Computed values

| Compound | Space group | System | Theory | Remark | Result |
|---|---|---|---|---|---|
| ordered Sn0.5Ge0.25Si0.25O2 | Cmm2, No. 35 | neutral Li in an interstitial position (Li(i)), 24-atom cell, chemical potentials of the pure elements | DFT (LDA) | doubtful: it includes the strain energy of another functional's geometry | E_f -1.02 eV |
| ordered In0.5Ga0.25Al0.25As0.75P0.25 (010) surface | Cm, No. 8 | 10.3 Å thick layer | r²SCAN+D3(BJ) | - | ionization energy 5.34 eV |
| NbTiCN | R3m, No. 160 | Zr substituting for Ti (Zr(Ti)), 1 out of 7 | DFT (PBE) | - | unit-cell edge length a 3.106 angstrom; cell length c 15.36 angstrom; average distance from the dopant site to its 6 nearest neighbors 2.240 angstrom; relative variation of the volume per atom 1.944 % |
| ordered NaCl0.6Br0.4 (001) surface | C2/m, No. 12 | 12.8 Å thick layer | HSE06@PBE | - | calculated min. direct gap 5.676 eV |